According to r2SCAN+rVV10, FeCd$_{11}$As$_{24}$ (space group C222, orthorhombic) has a maximum local magnetic moment of 3.37 μ_B, a spontaneous magnetization of 0.00 T and an energy of the lowest non-ferromagnetic order relative to the ferromagnetic state of -19 meV per magnetic atom.
At the r²SCAN level, Mg$_3$Fe$_4$V$_6$O$_{24}$ (space group P-1, triclinic) shows a maximum local magnetic moment of 3.83 μ_B, a spontaneous magnetization of 0.00 T and an energy of the lowest non-ferromagnetic order relative to the ferromagnetic state of -22 meV per magnetic atom.
According to r²SCAN, LiIrO$_3$ (space group Pmma, orthorhombic) has a maximum local magnetic moment of 0.50 μ_B, a spontaneous magnetization of 0.00 T, a spin polarization ratio at the Fermi energy (absolute value) of 0.00 % and an energy of the lowest non-ferromagnetic order relative to the ferromagnetic state of -11.8 meV per magnetic atom.
At the r²SCAN level, Sr4IrO6 (space group R-3c) (remark: the magnetic order is undecided) shows a maximum local magnetic moment of 0.47 μ_B, a spontaneous magnetization of 0.07 T and an energy of the lowest non-ferromagnetic order relative to the ferromagnetic state of 0.0 meV per magnetic atom.